DFT results

Q: What does DFT (PBEsol) give for the (010) facet of InAu2SnBi (space group C2/m) (6.7 Å film) (remark: doubtful)?
A: The density of states within about 0.2 eV of the Fermi level is 0.369 states/eV per atom.